Relaxed structures from a DFT study of one CO2 molecule in amorphous GeSe2

They can include metastable forms, forms that only their symmetry keeps from distorting, and reference structures, such as a clean host or a free molecule. Many lattices were held, and may come from another functional. Learned potentials proposed many of the starting structures, and made any amorphous part.

A cell of the film with one added CO2 (1 C, 34 Ge, 2 O and 68 Se atoms), relaxed in r2SCAN+rVV10:
105
Lattice="14.85 -0.4396 0.6758 -0.4417 14.331 0.0771 0.707 0.0677 14.2996" pbc="T T T"
Se 12.528 0.2 0.687
Se 2.875 3.981 0.882
Se 13.36 6.013 0.89
Se 6.656 3.278 0.97
Se 0.199 9.767 0.991
Ge 4.414 2.117 1.406
Ge 12.928 8.269 1.472
Se 10.206 3.254 1.642
Se 8.507 9.649 2.136
Ge 12.202 4.426 2.29
Se 2.957 12.982 2.353
Se 14.179 3.175 2.596
Se 6.302 6.892 2.607
Ge 13.223 1.034 2.817
Ge 8.771 7.195 2.782
Ge 6.239 4.587 2.925
Ge 5.203 11.924 2.911
Se 0.186 0.129 3.022
Se 3.113 8.489 2.951
Se 9.87 -0.18 3.099
Ge 0.79 8.916 3.111
O 12.363 12.038 3.209
Se 11.697 8.683 3.455
Se 1.7 1.819 3.604
Se 6.251 -0.116 3.685
Se 4.014 4.227 3.77
C 11.842 11.83 4.238
Se 7.858 3.674 4.399
Se 11.292 4.957 4.435
Se 11.52 0.849 4.476
Se 14.775 6.387 4.524
Ge 12.507 6.926 4.818
Se 0.399 10.532 4.809
Ge 7.831 13.797 4.894
Se 3.276 7.904 5.22
O 11.33 11.61 5.263
Se 3.927 11.854 5.322
Se 8.29 7.522 5.518
Se 7.925 11.49 5.54
Ge 1.115 2.17 5.918
Ge 2.439 10.027 5.927
Ge 4.371 3.733 6.059
Ge 7.692 5.258 6.127
Se 9.009 0.838 6.638
Se 5.184 1.676 6.716
Se 13.631 2.282 6.738
Ge 5.904 11.412 6.718
Se 1.757 0.037 6.78
Se 2.132 4.093 6.863
Se 12.108 7.757 7.003
Se 5.593 5.461 7.199
Ge 9.846 7.182 7.335
Se 5.731 9.148 7.324
Se 9.44 4.863 7.684
Se 0.347 7.218 8.227
Se 2.098 10.716 8.157
Se 12.553 13.11 8.188
Se 5.499 13.127 8.271
Ge 7.93 0.029 8.605
Ge 13.19 1.055 8.728
Ge 5.098 2.699 9.013
Ge 1.539 0.382 9.093
Ge 0.316 9.439 9.142
Se 9.26 8.521 9.214
Se 3.891 7.099 9.573
Se 11.203 1.925 9.672
Ge 5.717 8.639 9.656
Se 12.905 9.83 9.747
Se 7.247 1.834 9.928
Se 3.745 0.482 10.058
Se 7.556 7.162 10.074
Se 8.745 12.916 10.127
Se 0.567 5.95 10.191
Ge 13.164 12.139 10.236
Se 14.849 1.628 10.355
Se 0.53 12.769 10.372
Se 5.806 10.751 10.638
Ge 10.687 0.066 11.109
Ge 2.203 7.406 11.175
Se 12.04 6.977 11.399
Se 0.998 9.411 11.409
Se 2.378 3.53 11.599
Se 9.127 4.226 11.897
Se 5.871 4.55 11.858
Se 11.928 12.986 12.067
Ge 3.226 1.427 12.234
Se 9.39 9.745 12.445
Ge 11.118 5.161 12.639
Se 12.89 3.551 12.81
Ge 3.861 4.789 13.006
Ge 5.468 10.657 12.994
Se 3.299 11.603 12.969
Ge 11.132 8.309 13.146
Se 9.857 0.839 13.221
Se 5.359 0.948 13.315
Se 2.846 6.927 13.371
Ge 7.58 5.395 13.469
Se 1.881 0.24 13.765
Se 6.005 8.613 14.075
Se 7.071 12.058 14.085
Ge 11.756 1.968 14.176
Se 12.684 9.785 14.16
Ge 8.055 9.857 14.429
Ge 3.495 13.469 14.389
Se 10.529 6.51 14.579

A cell of the film with one added CO2 (1 C, 34 Ge, 2 O and 68 Se atoms), relaxed in r2SCAN+rVV10:
105
Lattice="14.85 -0.4396 0.6758 -0.4417 14.331 0.0771 0.707 0.0677 14.2996" pbc="T T T"
Se 12.587 0.334 0.62
O 9.622 12.228 0.786
Se 2.906 3.953 0.887
Se 13.398 6.08 0.909
Se 6.674 3.176 0.969
Se 0.226 9.807 1.012
Ge 4.411 2.052 1.395
Ge 12.942 8.328 1.504
Se 10.236 3.358 1.582
C 10.393 12.062 1.649
Se 8.451 9.508 2.163
Ge 12.248 4.48 2.284
Se 2.928 12.923 2.349
O 11.168 11.888 2.509
Se 14.208 3.206 2.622
Se 6.3 6.783 2.601
Ge 13.175 1.094 2.809
Ge 8.764 7.066 2.779
Ge 6.247 4.48 2.926
Ge 5.194 11.93 2.939
Se 3.133 8.497 2.967
Se 9.585 0.338 3.131
Ge 0.812 8.948 3.132
Se 11.734 8.78 3.495
Se 1.657 1.719 3.578
Se 14.899 -0.341 3.714
Se 6.162 -0.082 3.716
Se 4.021 4.113 3.767
Se 11.447 0.997 4.445
Se 7.879 3.617 4.414
Se 11.317 4.991 4.422
Se 14.787 6.423 4.544
Ge 12.515 6.972 4.804
Se 0.435 10.558 4.841
Ge 7.746 13.891 4.941
Se 3.29 7.892 5.232
Se 3.949 11.847 5.347
Se 8.288 7.485 5.487
Se 7.946 11.557 5.474
Ge 1.11 2.131 5.897
Ge 2.466 10.016 5.949
Ge 4.372 3.687 6.069
Ge 7.684 5.227 6.115
Se 8.974 0.86 6.711
Se 13.637 2.267 6.726
Ge 5.951 11.414 6.711
Se 1.76 0.009 6.774
Se 5.184 1.646 6.769
Se 2.123 4.063 6.829
Se 12.097 7.749 7.007
Se 5.579 5.448 7.17
Ge 9.837 7.163 7.317
Se 5.804 9.15 7.311
Se 9.43 4.847 7.679
Se 0.36 7.222 8.197
Se 2.135 10.699 8.183
Se 12.561 13.101 8.184
Se 5.512 13.101 8.286
Ge 7.916 0.027 8.672
Ge 13.196 1.048 8.717
Ge 1.541 0.362 9.086
Ge 5.081 2.686 9.053
Ge 0.332 9.433 9.14
Se 9.262 8.51 9.194
Se 3.91 7.105 9.548
Ge 5.738 8.64 9.647
Se 11.212 1.923 9.653
Se 12.92 9.833 9.731
Se 7.214 1.814 10.006
Se 3.745 0.46 10.055
Se 0.593 5.929 10.143
Se 7.566 7.158 10.077
Ge 13.168 12.137 10.236
Se 8.752 12.913 10.166
Se 14.856 1.613 10.346
Se 0.533 12.756 10.375
Se 5.837 10.744 10.645
Ge 10.702 0.078 11.112
Ge 2.217 7.381 11.15
Se 12.064 7.025 11.356
Se 0.999 9.375 11.408
Se 2.382 3.494 11.625
Se 9.145 4.275 11.861
Se 5.889 4.555 11.864
Se 11.946 12.999 12.069
Ge 3.225 1.384 12.241
Se 9.403 9.774 12.445
Ge 11.136 5.217 12.595
Se 12.913 3.617 12.746
Ge 3.876 4.764 13.011
Ge 5.475 10.615 12.995
Se 3.3 11.548 12.959
Ge 11.166 8.353 13.111
Se 9.86 0.922 13.185
Se 5.36 0.884 13.306
Se 2.844 6.896 13.351
Ge 7.599 5.345 13.502
Se 1.882 0.193 13.771
Se 6.017 8.553 14.038
Ge 11.764 2.057 14.115
Se 12.752 9.804 14.118
Se 7.064 12.004 14.115
Ge 8.057 9.802 14.426
Ge 3.493 13.41 14.383
Se 10.572 6.556 14.542

A cell of the film with one added CO2 (1 C, 34 Ge, 2 O and 68 Se atoms), relaxed in r2SCAN+rVV10:
105
Lattice="14.85 -0.4396 0.6758 -0.4417 14.331 0.0771 0.707 0.0677 14.2996" pbc="T T T"
Se 2.831 3.993 0.888
Se 13.394 6.14 0.922
Se 0.185 9.888 0.89
Se 6.67 3.291 0.986
Ge 4.403 2.155 1.385
Ge 12.9 8.412 1.415
Se 10.287 3.359 1.55
Se 8.46 9.719 2.139
Ge 12.201 4.611 2.319
Se 3.447 13.232 2.423
Ge 13.064 1.165 2.619
Se 6.211 6.876 2.616
Ge 8.68 7.262 2.789
Ge 5.52 11.782 2.775
Se 14.056 3.286 2.946
Ge 6.209 4.568 2.944
Se 3.053 8.504 2.893
Ge 0.765 9.105 3.038
Se 10.793 0.886 3.326
Se 11.673 9.003 3.358
Se 1.462 1.578 3.564
Se 14.596 -0.363 3.683
Se 3.972 4.133 3.742
Se 6.64 13.868 3.712
Se 10.554 12.925 4.127
Se 11.122 5.288 4.332
Se 7.832 3.671 4.425
Se 14.653 6.676 4.581
Se 0.532 10.842 4.645
Ge 12.376 7.241 4.759
Ge 8.414 13.212 5.124
Se 3.184 7.999 5.185
Se 4.207 11.816 5.262
Se 8.02 7.565 5.471
Ge 2.487 10.196 5.831
Ge 0.972 1.976 5.897
Ge 4.289 3.579 6.023
Ge 7.574 5.272 6.122
Se 8.16 11.052 6.055
Se 9.28 0.574 6.704
Se 5.182 1.548 6.659
Se 13.461 1.901 6.663
Se 2.015 3.933 6.765
O 13.36 5.107 6.924
Se 11.83 8.128 6.903
Ge 5.967 11.252 6.861
Se 1.282 14.232 6.879
Se 5.447 5.369 7.158
Ge 9.627 7.362 7.27
Se 5.402 9.049 7.469
Se 9.348 5.032 7.687
C 12.941 4.901 7.993
Se 2.098 10.913 8.057
Se 0.55 7.331 8.199
Se 12.502 12.937 8.302
Se 5.572 13.077 8.295
Ge 8.031 -0.061 8.62
Ge 13.118 0.891 8.772
Ge 5.116 2.583 8.957
Ge 1.515 0.306 9.113
O 12.523 4.683 9.065
Ge 0.45 9.539 9.117
Se 9.066 8.699 9.161
Se 3.928 6.879 9.728
Se 7.313 1.831 9.814
Se 11.169 1.785 9.766
Ge 5.641 8.531 9.78
Se 12.991 9.746 9.793
Se 3.715 0.406 10.102
Se 0.457 6.075 10.183
Se 7.574 7.2 10.174
Se 14.82 1.57 10.317
Se 8.647 12.834 10.305
Ge 13.14 12.039 10.36
Se 0.509 12.747 10.482
Se 5.545 10.686 10.672
Ge 10.666 -0.051 11.21
Ge 2.184 7.389 11.202
Se 11.85 7.074 11.266
Se 1.25 9.53 11.347
Se 2.346 3.507 11.585
Se 9.053 4.206 11.949
Se 5.841 4.531 11.902
Se 11.919 12.895 12.187
Ge 3.241 1.434 12.258
Se 9.342 9.841 12.437
Se 12.838 3.743 12.635
Ge 11.016 5.269 12.562
Ge 3.806 4.784 13.009
Ge 5.423 10.667 13.042
Ge 11.095 8.395 13.081
Se 5.432 1.037 13.242
Se 3.292 11.662 13.164
Se 9.926 0.854 13.303
Se 2.778 6.908 13.408
Ge 7.524 5.401 13.511
Se 2.027 0.297 13.947
Ge 11.851 2.105 14.026
Se 12.71 9.855 14.015
Se 5.994 8.626 14.096
Se 7.058 12.088 14.089
Ge 8.036 9.885 14.424
Se 10.519 6.613 14.54
Ge 3.696 13.566 14.471
Se 13.681 0.693 14.592

A cell of the film with one added CO2 (1 C, 34 Ge, 2 O and 68 Se atoms), relaxed in r2SCAN+rVV10:
105
Lattice="14.85 -0.4396 0.6758 -0.4417 14.331 0.0771 0.707 0.0677 14.2996" pbc="T T T"
Se 12.545 0.203 0.631
Se 2.921 3.997 0.837
Se 13.397 6.015 0.81
Se 6.695 3.246 0.921
Se 0.249 9.766 0.924
Ge 4.439 2.112 1.36
Ge 12.977 8.27 1.396
Se 10.237 3.271 1.577
Se 8.538 9.65 2.081
Ge 12.237 4.438 2.22
Se 2.979 12.983 2.306
Se 14.209 3.177 2.515
Se 6.354 6.871 2.541
Ge 8.821 7.195 2.718
Ge 13.246 1.042 2.759
Ge 6.291 4.567 2.871
Se 3.16 8.482 2.897
Ge 5.229 11.935 2.872
Se 0.211 0.14 2.97
Ge 0.836 8.914 3.046
Se 9.885 -0.149 3.054
O 12.393 12.065 3.115
Se 11.744 8.695 3.375
Se 6.272 -0.101 3.642
Se 1.727 1.826 3.552
Se 4.064 4.221 3.719
C 11.877 11.841 4.143
Se 11.546 0.872 4.424
Se 7.908 3.667 4.355
Se 11.334 4.972 4.369
Se 14.812 6.387 4.452
Ge 12.549 6.943 4.747
Se 0.438 10.529 4.745
Ge 7.854 13.82 4.852
Se 3.309 7.897 5.167
O 11.372 11.607 5.169
Se 3.958 11.854 5.275
Se 8.325 7.529 5.45
Se 7.957 11.509 5.483
Ge 1.154 2.172 5.868
Ge 2.473 10.021 5.87
Ge 4.415 3.731 6.009
Ge 7.739 5.264 6.072
Se 9.038 0.848 6.601
Se 1.789 0.037 6.726
Se 5.215 1.672 6.671
Se 13.671 2.287 6.69
Ge 5.94 11.418 6.666
Se 2.175 4.096 6.808
Se 12.145 7.796 6.924
Se 5.642 5.457 7.15
Ge 9.886 7.21 7.266
Se 5.776 9.151 7.264
Se 9.497 4.888 7.622
Se 2.121 10.72 8.094
Se 12.582 13.108 8.126
Se 0.374 7.22 8.159
Se 5.526 13.129 8.22
Ge 7.952 0.036 8.564
Ge 13.223 1.052 8.673
Ge 1.568 0.375 9.04
Ge 5.114 2.696 8.967
Se 9.294 8.548 9.147
Ge 0.344 9.438 9.082
Se 3.932 7.095 9.502
Se 11.233 1.923 9.61
Ge 5.755 8.639 9.596
Se 12.93 9.826 9.696
Se 7.262 1.835 9.891
Se 3.772 0.476 10.008
Se 7.605 7.176 10.017
Se 0.605 5.945 10.117
Se 8.768 12.919 10.079
Ge 13.19 12.136 10.175
Se 14.881 1.623 10.302
Se 0.556 12.76 10.312
Se 5.805 10.751 10.579
Ge 10.717 0.067 11.052
Ge 2.242 7.398 11.102
Se 12.065 6.973 11.321
Se 1.036 9.402 11.345
Se 2.398 3.521 11.564
Se 9.155 4.221 11.837
Se 5.901 4.549 11.803
Se 11.962 12.991 12.007
Ge 3.245 1.415 12.184
Se 9.435 9.766 12.385
Ge 11.146 5.161 12.57
Se 12.919 3.552 12.743
Ge 5.505 10.654 12.94
Se 3.333 11.596 12.921
Ge 3.893 4.785 12.953
Ge 11.172 8.314 13.07
Se 9.885 0.841 13.163
Se 5.379 0.944 13.267
Se 2.879 6.925 13.3
Ge 7.61 5.371 13.427
Se 1.901 0.224 13.71
Se 6.052 8.608 14.013
Se 7.109 12.056 14.025
Ge 11.782 1.975 14.115
Se 12.731 9.784 14.083
Ge 3.521 13.462 14.34
Ge 8.098 9.859 14.369
Se 10.562 6.521 14.505

A cell of the film with one added CO2 (1 C, 34 Ge, 2 O and 68 Se atoms), relaxed in r2SCAN+rVV10:
105
Lattice="14.85 -0.4396 0.6758 -0.4417 14.331 0.0771 0.707 0.0677 14.2996" pbc="T T T"
Se 2.889 4.421 0.927
Se 13.271 6.076 0.871
Se 6.611 3.27 1.036
Se 0.25 9.613 1.025
Ge 4.226 2.382 1.338
Se 10.201 3.274 1.516
Ge 12.908 8.318 1.516
O 1.175 12.355 2.132
Se 8.585 9.71 2.166
Ge 12.096 4.55 2.273
Se 4.183 13.757 2.282
Ge 12.97 1.188 2.647
Se 6.326 6.893 2.667
Ge 5.764 11.804 2.67
Se 13.998 3.29 2.812
Ge 8.796 7.25 2.855
Ge 6.247 4.586 2.986
Se 3.097 8.317 2.975
Ge 0.779 8.718 3.152
C 1.438 12.71 3.215
Se 10.695 0.829 3.265
Se 11.779 8.829 3.546
Se 1.325 1.833 3.653
Se 6.899 13.793 3.721
Se 4 4.198 3.776
Se 14.37 -0.123 4.063
Se 10.675 12.917 4.158
O 1.69 13.063 4.299
Se 11.08 5.101 4.364
Se 7.828 3.607 4.457
Se 14.663 6.231 4.542
Ge 12.44 6.955 4.845
Se 0.422 10.249 4.93
Se 4.299 11.68 5.185
Ge 8.579 13.144 5.248
Se 3.374 7.852 5.255
Se 8.161 7.502 5.547
Ge 2.608 10.042 5.884
Ge 0.943 2.262 5.996
Ge 4.314 3.636 6.06
Ge 7.647 5.213 6.162
Se 8.272 11.018 6.212
Se 5.156 1.578 6.678
Se 9.339 0.577 6.758
Ge 6.016 11.24 6.85
Se 1.658 0.156 6.859
Se 13.486 2.405 6.903
Se 2.104 4.135 6.866
Se 12.024 7.758 7.04
Se 5.53 5.38 7.191
Ge 9.746 7.21 7.356
Se 5.485 9.05 7.506
Se 9.381 4.892 7.748
Se 2.121 10.994 8.003
Se 0.509 7.446 8.054
Se 5.56 13.089 8.246
Se 12.495 13.183 8.244
Ge 8.016 -0.059 8.623
Ge 13.11 1.115 8.85
Ge 5.127 2.633 8.969
Ge 0.419 9.644 9.01
Ge 1.476 0.476 9.17
Se 9.182 8.596 9.215
Se 3.919 6.947 9.662
Se 12.955 9.876 9.673
Se 7.324 1.855 9.796
Se 11.097 1.887 9.809
Ge 5.684 8.547 9.818
Se 0.478 6.138 10.008
Se 3.678 0.504 10.154
Se 7.605 7.189 10.241
Ge 13.136 12.163 10.254
Se 8.637 12.848 10.308
Se 0.505 12.816 10.391
Se 14.774 1.685 10.486
Se 5.488 10.696 10.731
Ge 2.138 7.499 11.076
Ge 10.642 -0.013 11.198
Se 1.169 9.616 11.258
Se 11.98 7.045 11.351
Se 2.305 3.635 11.664
Se 5.836 4.669 11.883
Se 9.056 4.231 11.967
Se 11.941 12.965 12.122
Ge 3.249 1.578 12.286
Se 9.475 9.841 12.44
Ge 11.029 5.259 12.609
Se 12.846 3.72 12.692
Ge 3.798 4.98 12.983
Ge 11.189 8.384 13.131
Ge 5.533 10.696 13.107
Se 5.478 1.292 13.151
Se 9.907 0.831 13.311
Se 2.725 7.084 13.292
Se 3.428 11.724 13.41
Ge 7.527 5.404 13.561
Se 2.171 0.406 14.048
Ge 11.853 2.034 14.031
Se 6.113 8.646 14.141
Se 7.256 12.081 14.064
Se 12.746 9.838 14.165
Ge 8.182 9.867 14.429
Se 10.463 6.624 14.548
Ge 3.924 13.773 14.457
Se 13.665 0.604 14.637

A cell of the film with one added CO2 (1 C, 34 Ge, 2 O and 68 Se atoms), relaxed in r2SCAN+rVV10:
105
Lattice="14.85 -0.4396 0.6758 -0.4417 14.331 0.0771 0.707 0.0677 14.2996" pbc="T T T"
Se 12.368 0.133 0.641
Se 13.232 6.035 0.741
Se 0.206 9.694 0.888
Se 2.843 4.41 1.006
Se 6.485 3.142 1.089
Ge 4.089 2.288 1.367
Ge 12.9 8.288 1.374
Se 10.02 3.277 1.528
Se 4.414 13.629 1.948
Se 8.62 9.519 2.003
Ge 12.023 4.488 2.116
Se 13.968 3.206 2.309
Ge 5.925 11.647 2.447
Se 6.274 6.812 2.646
Ge 12.931 1.142 2.721
Ge 8.756 7.078 2.791
Se 3.098 8.293 2.891
Ge 6.161 4.511 3.011
Ge 0.793 8.816 3.008
Se 7.195 13.674 3.282
Se 11.719 8.777 3.386
Se 1.239 2.085 3.672
Se 14.65 -0.136 3.8
Se 3.945 4.149 3.867
Se 11.095 1.217 4.224
O 1.945 13.349 4.154
Se 11.188 5.011 4.296
C 2.8 14.127 4.345
Se 14.691 6.319 4.406
O 4.085 0.574 4.483
Se 7.786 3.57 4.453
Se 0.492 10.491 4.65
Ge 12.455 6.955 4.713
Se 10.883 13.233 4.78
Se 4.384 11.528 5.031
Se 3.207 7.831 5.188
Ge 8.52 13.188 5.176
Se 8.177 7.468 5.464
Ge 2.557 10.074 5.751
Ge 0.877 2.309 6.048
Ge 7.634 5.197 6.131
Ge 4.274 3.673 6.171
Se 8.226 11.077 6.194
Se 8.807 0.673 6.678
Ge 5.957 11.199 6.827
Se 1.534 0.166 6.865
Se 5.144 1.677 6.928
Se 12.043 7.756 6.913
Se 13.423 2.411 6.966
Se 2.056 4.157 6.964
Se 5.532 5.455 7.178
Ge 9.78 7.173 7.255
Se 5.473 8.983 7.418
Se 9.419 4.856 7.658
Se 2.08 11.009 7.882
Se 0.524 7.425 8.007
Se 5.371 12.956 8.293
Se 12.412 13.159 8.251
Ge 7.81 -0.157 8.654
Ge 13.025 1.088 8.88
Ge 0.421 9.633 8.938
Se 9.185 8.542 9.116
Ge 1.4 0.479 9.183
Ge 5.127 2.726 9.159
Se 3.924 6.843 9.641
Ge 5.691 8.446 9.722
Se 12.941 9.828 9.671
Se 10.994 1.844 9.793
Se 7.221 1.686 9.978
Se 0.449 6.147 9.975
Se 3.599 0.577 10.141
Se 7.628 7.111 10.134
Se 8.623 12.74 10.184
Ge 13.076 12.13 10.252
Se 0.455 12.793 10.368
Se 14.679 1.65 10.533
Se 5.504 10.582 10.662
Ge 2.146 7.466 11.029
Ge 10.531 -0.069 11.159
Se 11.904 6.801 11.228
Se 1.255 9.622 11.155
Se 2.143 3.644 11.79
Se 8.949 4.11 11.977
Se 5.75 4.642 11.952
Se 11.827 12.905 12.107
Ge 3.096 1.563 12.293
Se 9.476 9.7 12.281
Ge 10.956 5.088 12.6
Se 12.735 3.496 12.787
Ge 11.191 8.239 12.964
Ge 5.515 10.559 13.033
Se 5.322 1.34 13.147
Ge 3.715 4.958 13.055
Se 9.685 0.732 13.249
Se 2.672 7.089 13.275
Se 3.405 11.629 13.263
Ge 7.476 5.276 13.624
Se 12.754 9.727 13.95
Se 2.051 0.274 13.989
Se 6.089 8.49 14.045
Se 7.297 11.899 13.963
Ge 11.593 1.891 14.132
Ge 8.197 9.666 14.272
Ge 3.852 13.685 14.308
Se 10.428 6.562 14.454

A cell of the film with one added CO2 (1 C, 34 Ge, 2 O and 68 Se atoms), relaxed in r2SCAN+rVV10:
105
Lattice="14.4029 -0.4137 -0.1666 -0.4284 14.7986 0.2895 -0.1702 0.2859 14.8278" pbc="T T T"
Se 12.732 0.115 -0.13
Ge 5.519 6.874 0.241
Se 5.347 4.488 0.516
Se 8.901 5.479 0.492
Se 9.093 12.741 0.795
Se 9.65 1.934 1.017
Se 0.652 12.659 0.987
Se 5.748 11.375 1.146
Se 12.741 5.083 1.435
O 9.285 8.939 1.44
Ge 6.922 13.408 1.368
Ge 3.406 8.182 1.965
Se 13.395 8.972 2.163
C 9.278 9.652 2.37
Se 5.681 7.745 2.473
Se 0.706 1.43 2.593
Se 1.861 6.511 2.613
Ge 5.074 4.324 2.877
Ge 12.532 6.895 2.945
Se 2.568 10.112 2.993
Se 11.623 -0.268 3.115
Se 7.454 -0.113 3.077
Ge 4.462 11.523 3.134
Se 4.566 1.985 3.187
Se 3.406 13.621 3.238
O 9.265 10.373 3.288
Se 7.163 4.726 3.943
Ge 2.32 2.041 4.145
Ge 3.286 5.458 4.143
Se 10.423 7.089 4.076
Ge 13.83 -0.125 4.299
Se -0.248 12.712 4.35
Se 13.859 6.475 4.89
Se 5.951 11.013 4.91
Ge 10.409 0.007 5.08
Ge 1.881 13.306 5.093
Ge 6.704 13.234 5.232
Se 9.349 2.19 5.282
Se 11.416 3.424 5.256
Se 1.873 4.027 5.342
Ge 6.372 1.764 5.377
Se 4.354 6.841 5.732
Ge 11.931 7.435 5.899
Se 2.308 0.579 6.001
Ge 6.117 5.221 6.038
Se 12.038 9.81 6.018
Se 8.875 12.822 6.072
Se 1.54 9.976 6.653
Se 5.292 14.418 6.712
Se 12.151 0.337 6.836
Se 2.781 11.941 6.856
Se 5.362 3.221 7.055
Se 7.911 6.33 7.125
Ge 11.771 4.131 7.524
Ge 13.871 10.179 7.519
Se 13.974 3.385 7.981
Se 11.494 6.457 8.002
Se 5.089 9.001 8.136
Se 1.673 6.766 8.198
Se -0.189 12.895 8.253
Se 10.466 11.46 8.73
Ge 12.051 13.163 8.661
Ge 10.797 0.982 8.803
Se 8.628 0.086 8.939
Ge 6.735 7.406 8.873
Se 10.262 3.253 9.127
Se 6.665 11.5 9.051
Ge 3.622 7.578 9.346
Se 13.301 9.123 9.567
Ge 8.629 12.62 9.78
Se 2.414 0.242 10.035
Se 5.233 5.945 9.999
Ge 0.562 7.877 10.007
Se 8.564 8.302 10.1
Se 12.361 -0.141 10.218
Se 2.468 4.048 10.252
Ge 0.122 4.364 10.408
Se 6.004 0.055 10.907
Ge 7.316 10.166 10.934
Se 2.505 8.75 11.064
Se 13.714 5.941 11.19
Ge 1.884 2.087 11.464
Se 14.066 2.297 11.891
Se 8.622 11.83 12.024
Ge 3.411 14.55 12.164
Se 9.544 0.541 12.336
Se 5.604 9.388 12.369
Se -0.383 13.524 12.377
Se 7.182 3.433 12.531
Ge 7.228 1.045 12.673
Se 10.992 4.316 12.915
Se 3.342 12.296 12.933
Se 3.148 1.459 13.372
Se 7 7.694 13.438
Se 11.381 8.018 13.436
Se 0.436 9.843 13.554
Ge 1.086 12.155 13.65
Ge 8.982 3.733 14.062
Ge 12.965 13.074 14.35
Se 3.307 8.224 14.433
Se 11.363 11.338 14.362
Ge 10.188 0.324 14.601
Ge 11.022 6 14.587
Se 6.124 0.674 14.731
Ge 12.807 9.481 14.663

A cell of the film with one added CO2 (1 C, 34 Ge, 2 O and 68 Se atoms), relaxed in r2SCAN+rVV10:
105
Lattice="14.4029 -0.4137 -0.1666 -0.4284 14.7986 0.2895 -0.1702 0.2859 14.8278" pbc="T T T"
Ge 5.542 6.925 0.298
Se 5.319 4.541 0.533
Se 8.872 5.434 0.47
Se 9.069 12.683 0.835
Se 9.613 1.89 1.017
Se 0.678 12.67 0.966
Se 5.659 11.382 1.132
Ge 6.891 13.38 1.359
Se 12.57 4.949 1.621
Ge 3.427 8.212 2.047
Se 13.602 8.812 2.145
Se 5.701 7.753 2.547
Se 0.696 1.448 2.603
Se 1.876 6.535 2.658
Ge 5.085 4.345 2.892
Ge 12.494 6.879 2.98
Se 11.639 -0.251 3.106
Se 7.437 -0.11 3.053
Se 2.572 10.115 3.103
Se 4.554 2.007 3.172
Ge 4.453 11.541 3.163
Se 3.416 13.647 3.254
Se 7.181 4.727 3.952
Ge 2.316 2.068 4.145
Se 10.399 7.324 4.054
Ge 3.306 5.473 4.17
Ge 13.836 -0.128 4.304
Se -0.216 12.716 4.363
Se 13.772 6.398 4.937
Se 5.984 11.027 4.902
Ge 10.419 0.02 5.066
Ge 1.903 13.338 5.113
Se 11.326 3.513 5.225
Ge 6.71 13.254 5.225
Se 9.323 2.183 5.266
Ge 6.361 1.775 5.353
Se 1.877 4.047 5.355
Se 4.375 6.847 5.763
Ge 11.903 7.494 5.911
Se 2.311 0.616 6.008
Ge 6.137 5.224 6.048
Se 12.142 9.855 6.025
Se 8.886 12.83 6.047
Se 5.307 14.434 6.715
Se 12.155 0.36 6.817
Se 1.643 10.012 6.776
Se 2.837 12.017 6.893
Se 5.378 3.222 7.056
Se 7.926 6.346 7.127
Ge 11.719 4.178 7.5
Ge 13.939 10.213 7.566
Se 13.92 3.394 7.903
Se 11.457 6.505 8.007
Se 1.676 6.804 8.157
Se 5.087 8.994 8.202
Se -0.159 12.941 8.269
Se 10.497 11.473 8.703
Ge 12.069 13.189 8.653
Ge 10.787 0.998 8.78
Se 8.631 0.072 8.937
Ge 6.743 7.385 8.893
Se 10.232 3.268 9.108
Se 6.697 11.483 9.059
Ge 3.628 7.529 9.368
Se 13.361 9.17 9.614
Ge 8.662 12.611 9.776
Se 2.387 0.263 10.022
Se 5.245 5.891 9.987
Ge 0.557 7.852 9.996
Se 8.571 8.272 10.127
Se 12.354 -0.112 10.202
Se 2.424 4.06 10.152
Ge 0.077 4.342 10.324
Se 5.989 0.05 10.877
Ge 7.345 10.156 10.945
Se 13.594 5.91 11.052
Se 2.503 8.578 11.158
Ge 1.883 2.126 11.428
Se 14.053 2.304 11.845
Se 8.674 11.813 12.018
Ge 3.394 14.576 12.14
Se 9.532 0.493 12.349
Se 5.628 9.405 12.387
Se -0.437 13.504 12.372
Se 7.181 3.402 12.512
Ge 7.216 1.015 12.653
Se 3.323 12.316 12.883
Se 11.018 4.251 12.961
Se 3.164 1.515 13.332
Se 7.017 7.711 13.475
Se 11.392 7.957 13.534
Se 0.463 9.85 13.533
O 1.978 5.043 13.638
Ge 1.077 12.166 13.621
C 1.179 5.812 14.007
Ge 8.971 3.685 14.051
O 0.372 6.571 14.381
Ge 12.951 13.034 14.366
Se 3.365 8.351 14.51
Se 11.387 11.265 14.471
Ge 10.157 0.266 14.621
Se 12.533 0.363 14.687
Se 6.105 0.645 14.704
Ge 11.026 5.918 14.653
Ge 12.872 9.423 14.694
